Crystal & Space group & Method & Energy of formation [eV per atom] \\
\hline
AgCu2Bi & F-43m & DFT-PBE & 0.4 \\